{"formula": "Ni2CoCuIn2", "sg": "P3m1, No. 156", "case": "biaxial ε_∥ = -3%, (0001) plane", "xc": "r2SCAN", "electronic density of states near the Fermi level (within about 0.2 eV) [states/eV per atom]": 0.431, "spin polarization near the Fermi level [%]": -11.84, "maximum local spin moment [μB]": 1.419}
{"formula": "V2W5", "sg": "C2/m, No. 12", "xc": "LDA", "electronic density of states near the Fermi level (within about 0.2 eV) [states/eV per atom]": 0.449}
{"formula": "Sc4In3Te", "sg": "Cmmm, No. 65", "case": "lattice parameters set to Sc4Bi3Te values", "xc": "AM05", "electronic density of states near the Fermi level (within about 0.2 eV) [states/eV per atom]": 0.826}
{"formula": "CuNiO2", "sg": "I4122, No. 98", "case": "biaxial ε_∥ = +1%, (100) plane", "xc": "HSE06", "electronic density of states near the Fermi level (within about 0.2 eV) [states/eV per atom]": 0.356, "strain energy [meV atom⁻¹]": 1.104, "⟨σ_∥⟩ (tension positive) [GPa]": 2.029}
{"formula": "MnNi5Ga4", "sg": "P4/mmm, No. 123", "case": "lattice parameters set to MnNi5Al4 values", "xc": "PBEsol", "electronic density of states near the Fermi level (within about 0.2 eV) [states/eV per atom]": 0.511, "spin polarization near the Fermi level [%]": -13.28, "maximum local spin moment [μB]": 3.396}
{"formula": "VFeIrNi", "sg": "Pmmm, No. 47", "case": "biaxial ε_∥ = +1%, (001) plane", "xc": "PBEsol", "remark": "doubtful", "electronic density of states near the Fermi level (within about 0.2 eV) [states/eV per atom]": 0.589, "average band velocity magnitude at E_F [10⁵ m/s]": 3.224, "spin polarization near the Fermi level [%]": -49.01, "maximum local spin moment [μB]": 2.138, "strain energy [meV atom⁻¹]": 2.475, "⟨σ_∥⟩ (tension positive) [GPa]": 3.446}
{"formula": "Au2AgIn2Sn", "sg": "R3m, No. 160", "case": "biaxial ε_∥ = -1.2%, (0001) plane", "xc": "mTASK", "electronic density of states near the Fermi level (within about 0.2 eV) [states/eV per atom]": 0.301}
{"formula": "Sc5Ag4Al", "sg": "P4/mmm", "case": "+0.75% biaxial strain in the (100) plane", "xc": "LDA", "electronic density of states near the Fermi level (within about 0.2 eV) [states/eV per atom]": 0.780, "strain energy [meV atom⁻¹]": 0.505, "⟨σ_∥⟩ (tension positive) [GPa]": 0.618}
{"formula": "ScFeCo", "sg": "Imma, No. 74", "xc": "GAM", "electronic density of states near the Fermi level (within about 0.2 eV) [states/eV per atom]": 0.748, "spin polarization near the Fermi level [%]": -43.46, "maximum local spin moment [μB]": 2.579}
{"formula": "TiMo2NiSi4", "sg": "Pm, No. 6", "xc": "r2SCAN", "remark": "doubtful: it relaxed to a cell whose proportions differ from the given one's by over 8%", "electronic density of states near the Fermi level (within about 0.2 eV) [states/eV per atom]": 0.374}
{"formula": "Y3RhAgPdGa3", "sg": "P-6, No. 174", "case": "ε_[11-20] = +1.5%, uniaxial", "xc": "r²SCAN+D3(BJ)", "electronic density of states near the Fermi level (within about 0.2 eV) [states/eV per atom]": 0.726, "strain energy [meV atom⁻¹]": 0.953, "uniaxial tensile stress (negative in compression) [GPa]": 1.003}
{"formula": "NbC", "sg": "F-43m, No. 216", "xc": "TPSS", "electronic density of states near the Fermi level (within about 0.2 eV) [states/eV per atom]": 0.471, "average band velocity magnitude at E_F [10⁵ m/s]": 5.601}
{"formula": "ordered In0.75Ga0.25Sb", "sg": "R-3m, No. 166", "xc": "r2SCAN", "electronic density of states near the Fermi level (within about 0.2 eV) [states/eV per atom]": 0.591}
{"formula": "Fe2RuMn3Ni2", "sg": "R3m", "xc": "PBEsol", "remark": "doubtful", "electronic density of states near the Fermi level (within about 0.2 eV) [states/eV per atom]": 1.252, "spin polarization near the Fermi level [%]": -8.35, "maximum local spin moment [μB]": 1.626}
{"formula": "Cr4Mn2CAs", "sg": "P-3m1, No. 164", "xc": "PBEsol", "electronic density of states near the Fermi level (within about 0.2 eV) [states/eV per atom]": 1.053, "G_H [GPa]": 51.08, "Young's modulus (Voigt–Reuss–Hill average) [GPa]": 141.9, "second-order elastic constant C11 [GPa]": 278.8, "second-order elastic constant C12 [GPa]": 160.3, "second-order elastic constant C13 [GPa]": 163.3}
{"formula": "PdCu2Al3", "sg": "P4/mmm", "case": "+1.6% biaxial strain in the (001) plane", "xc": "LDA", "electronic density of states near the Fermi level (within about 0.2 eV) [states/eV per atom]": 0.260}
{"formula": "V2CrFe", "sg": "Fm-3m", "case": "+3% shear strain between [110] and [001]", "xc": "HSE06", "electronic density of states near the Fermi level (within about 0.2 eV) [states/eV per atom]": 0.214, "average band velocity magnitude at E_F [10⁵ m/s]": 4.266, "strain energy [meV atom⁻¹]": 3.673, "tangential stress [GPa]": 3.376}
{"formula": "Zr3Pd2NiAl3", "sg": "P-62m", "case": "+1% uniaxial strain along [11-20]", "xc": "PBEsol", "electronic density of states near the Fermi level (within about 0.2 eV) [states/eV per atom]": 0.477, "strain energy [meV atom⁻¹]": 0.686, "uniaxial tensile stress (negative in compression) [GPa]": 1.423}
{"formula": "ZrTa3", "sg": "Fm-3m, No. 225", "xc": "PBEsol", "electronic density of states near the Fermi level (within about 0.2 eV) [states/eV per atom]": 1.552, "average band velocity magnitude at E_F [10⁵ m/s]": 4.749}
{"formula": "Mg4Pt2PdAu", "sg": "R-3m", "xc": "LDA", "electronic density of states near the Fermi level (within about 0.2 eV) [states/eV per atom]": 0.325}
{"formula": "Tl2CuCl2Br2", "sg": "I4/mmm, No. 139", "case": "biaxial ε_∥ = -1%, (110) plane", "xc": "vdW-DF-cx", "electronic density of states near the Fermi level (within about 0.2 eV) [states/eV per atom]": 0.498}
{"formula": "Hf2FeIn", "sg": "P4/mmm, No. 123", "xc": "LDA", "remark": "doubtful: it relaxed to a cell whose proportions differ from the given one's by over 8%", "electronic density of states near the Fermi level (within about 0.2 eV) [states/eV per atom]": 0.965, "average band velocity magnitude at E_F [10⁵ m/s]": 2.238, "maximum local spin moment [μB]": 0.000}
{"formula": "Fe4Ir2GaSi", "sg": "P-4m2", "xc": "optB86b-vdW", "electronic density of states near the Fermi level (within about 0.2 eV) [states/eV per atom]": 0.494, "spin polarization near the Fermi level [%]": -24.53, "maximum local spin moment [μB]": 2.805}
{"formula": "WCu3", "sg": "Fm-3m", "case": "-3.6% biaxial strain in the (001) plane, other dimensions held", "xc": "r2SCAN", "electronic density of states near the Fermi level (within about 0.2 eV) [states/eV per atom]": 0.513, "average band velocity magnitude at E_F [10⁵ m/s]": 3.877, "strain energy [meV atom⁻¹]": 49.44, "⟨σ_∥⟩ (tension positive) [GPa]": -18.66}